First-principles data

With RPBE + harmonic transition-state theory on rescaled r²SCAN geometries and vibrations, we obtain for C migration by the interstitial mechanism in Hf (P63/mmc) (in the slowest direction, nearly isotropic) (remark: the same calculation in r2SCAN missed its lab check on diffusivities) a log₁₀ D (D in m²/s) at 100 °C of -42.6, a log₁₀ D (D in m²/s) at 400 °C of -26.2, a log₁₀ D (D in m²/s) at 800 °C of -18.6, an apparent activation energy of the diffusion coefficient at 400 °C of 2.73 eV and a log10 of the diffusion pre-exponential factor D_0 (m²/s) at 400 °C of -5.8.

With r²SCAN+rVV10 + harmonic transition-state theory on rescaled r²SCAN geometries and vibrations, we obtain for F migration by the interstitial mechanism in RuO2 (P42/mnm) (in the fastest direction, along [001]) (remark: not checked against measurements; run without spin, though r2SCAN would give the crystal moments; one saddle of the network is mostly a move of host atoms, with an assumed prefactor; an unconverged hop may be higher; a lower path may have been missed; most of the impurity would be trapped at vacancies, so a measured diffusivity would be lower) a log₁₀ D (D in m²/s) at 100 °C of -9.2, a log₁₀ D (D in m²/s) at 400 °C of -8.4, a log₁₀ D (D in m²/s) at 800 °C of -8.0, an apparent activation energy of the diffusion coefficient at 400 °C of 0.13 eV and a log10 of the diffusion pre-exponential factor D_0 (m²/s) at 400 °C of -7.4.

With r²SCAN+rVV10 + harmonic transition-state theory on rescaled r²SCAN geometries and vibrations, we obtain for Cl interstitial migration in Ti2AlC (titanium aluminum carbide) (P63/mmc) (fast-diffusion direction, parallel to the (001) plane) (remark: not checked against measurements; one saddle of the network is mostly a move of host atoms, with an assumed prefactor; a lower path may have been missed; most of the impurity would be trapped at vacancies, so a measured diffusivity would be lower) a log₁₀ D (D in m²/s) at 100 °C of -21.2, a log₁₀ D (D in m²/s) at 400 °C of -14.2, a log₁₀ D (D in m²/s) at 800 °C of -11.0, an apparent activation energy of the diffusion coefficient at 400 °C of 1.16 eV and a log10 of the diffusion pre-exponential factor D_0 (m²/s) at 400 °C of -5.5.

With PBEsol + harmonic transition-state theory on rescaled r²SCAN geometries and vibrations, we obtain for F interstitial migration in MoC (molybdenum carbide) (P-6m2) (F kicks out C and occupies its site en route, direction of slowest transport, parallel to the (001) plane) (remark: not checked against measurements; most of the impurity would be trapped at vacancies, so a measured diffusivity would be lower) a log₁₀ D (D in m²/s) at 100 °C of -42.2, a log₁₀ D (D in m²/s) at 400 °C of -26.4, a log₁₀ D (D in m²/s) at 800 °C of -19.1, an apparent activation energy of the diffusion coefficient at 400 °C of 2.62 eV and a log10 of the diffusion pre-exponential factor D_0 (m²/s) at 400 °C of -6.8.

Calculations on an extra Br atom in amorphous Ti42Si8N50 (mean over cells, no tunneling) with r²SCAN + harmonic transition-state theory (remark: not checked against measurements; the glass itself settled at a site, which makes this unsure; a most stable site has a host atom moved to another place, and a lower one may have been missed; an unconverged hop may be higher; leaves out a cell with no converged saddle; for H in metallic glasses such barriers are mostly above the measured ones; a learned potential made the glass; may be off by several orders of magnitude) yield a log10 diffusivity (m²/s, 25 °C) of -89.6, a log10 diffusivity (m²/s, 100 °C) of -73.0 and a log10 diffusivity (m²/s, 400 °C) of -43.6.

Calculations on an extra O atom in amorphous VN (begun with parallel moments, mean over cells, no tunneling) with r²SCAN + harmonic transition-state theory on rescaled PBEsol geometries and vibrations (remark: not checked against measurements; this functional tends to overestimate metals' moments; a most stable site has a host atom moved to another place, and a lower one may have been missed; the magnetic state may change with the impurity at a site; the glass itself settled at a site, which makes this unsure; mostly host atoms move at a saddle, so the prefactor is poor; leaves out a cell with no converged saddle; for H in metallic glasses such barriers are mostly above the measured ones; a learned potential made the glass; may be off by several orders of magnitude) yield a log10 diffusivity (m²/s, 25 °C) of -56.5, a log10 diffusivity (m²/s, 100 °C) of -46.4 and a log10 diffusivity (m²/s, 400 °C) of -28.7.

Calculations on P interstitial migration in intermetallic Ni2Al3 (P-3m1) (ground state P_Al with the Al atom pushed out, slow axis [001]) with PBEsol + harmonic transition-state theory on rescaled r²SCAN geometries and vibrations (remark: not checked against measurements; one saddle of the network is mostly a move of host atoms, with an assumed prefactor; most of the impurity would be trapped at vacancies, so a measured diffusivity would be lower) yield a log₁₀ D (D in m²/s) at 100 °C of -41.3, a log₁₀ D (D in m²/s) at 400 °C of -25.2, a log₁₀ D (D in m²/s) at 800 °C of -17.9, an apparent activation energy of the diffusion coefficient at 400 °C of 2.66 eV and a log10 of the diffusion pre-exponential factor D_0 (m²/s) at 400 °C of -5.3.

Calculations on I interstitial migration in NiSi (nickel silicide) (Pnma) (ground state I_Si with the Si atom pushed out, slow axis [001]) with r²SCAN+rVV10 + harmonic transition-state theory on rescaled r²SCAN geometries and vibrations (remark: not checked against measurements; the lowest interstitial has a host atom off its site, which may take a high barrier to reach; the small cell strains the interstitial, raising its energy; the small cell strains the saddle, raising its energy; one saddle of the network is mostly a move of host atoms, with an assumed prefactor; most of the impurity would be trapped at vacancies, so a measured diffusivity would be lower) yield a log₁₀ D (D in m²/s) at 100 °C of -39.6, a log₁₀ D (D in m²/s) at 400 °C of -24.9, a log₁₀ D (D in m²/s) at 800 °C of -18.1, an apparent activation energy of the diffusion coefficient at 400 °C of 2.43 eV and a log10 of the diffusion pre-exponential factor D_0 (m²/s) at 400 °C of -6.7.

With r²SCAN + harmonic transition-state theory, we obtain for an excess fluorine atom in a-Mo2C (mean of per-cell values, not corrected for tunneling) (remark: not checked against measurements; a site's energy may be too low, if the glass itself settled; a most stable site has a host atom moved to another place, and a lower one may have been missed; an unconverged hop may be higher; for H in metallic glasses such barriers are mostly above the measured ones; a learned potential made the glass; may be off by several orders of magnitude) a log10 diffusivity (m²/s, 25 °C) of -44.6, a log10 diffusivity (m²/s, 100 °C) of -37.0 and a log10 diffusivity (m²/s, 400 °C) of -23.6.

With RPBE + harmonic transition-state theory on rescaled r²SCAN geometries and vibrations, we obtain for Ar interstitial migration in IrSi (iridium silicide) (Pnma) (migration through the Si site with Ar kicking out its occupant, in the [010] direction of maximum diffusivity) (remark: not checked against measurements; the small cell strains the interstitial, raising its energy; the small cell strains the saddle, raising its energy; one saddle of the network is mostly a move of host atoms, with an assumed prefactor; a lower path may have been missed; most of the impurity would be trapped at vacancies, so a measured diffusivity would be lower) a log₁₀ D (D in m²/s) at 100 °C of -36.3, a log₁₀ D (D in m²/s) at 400 °C of -23.4, a log₁₀ D (D in m²/s) at 800 °C of -17.4, an apparent activation energy of the diffusion coefficient at 400 °C of 2.16 eV and a log10 of the diffusion pre-exponential factor D_0 (m²/s) at 400 °C of -7.2.

With r²SCAN + harmonic transition-state theory, we obtain for He interstitial migration in ZrSi2 (zirconium silicide) (Cmcm) (along [001], the fastest diffusion direction) (remark: not checked against measurements; most of the impurity would be trapped at vacancies, so a measured diffusivity would be lower; reaching this path from the most stable site may cost more) a log₁₀ D (D in m²/s) at 100 °C of -21.9, a log₁₀ D (D in m²/s) at 400 °C of -14.9, a log₁₀ D (D in m²/s) at 800 °C of -11.4, an apparent activation energy of the diffusion coefficient at 400 °C of 1.20 eV and a log10 of the diffusion pre-exponential factor D_0 (m²/s) at 400 °C of -5.9.